Q: What does LDA give for KSnFI2 (P21/m, no. 11)?
A: The formation energy is -1.72 eV per atom.

Q: What does GLLB-SC give for MgZn7S6Se2 (P3m1) (on the lattice of CdZn7S6Se2)?
A: The computed band gap is 2.73 eV.